According to r2SCAN + SOC, Fe6 Ga1 Mn1 (P6̄m2) has a magnetic anisotropy constant K of -0.0003 MJ/m³ and an E_MAE of 0.00 meV per magnetic atom. According to r2SCAN + SOC, F8 Sb2 V1 (C2/c) has a magnetic anisotropy constant K of 0.011 MJ/m³ and an E_MAE of 0.013 meV per magnetic atom.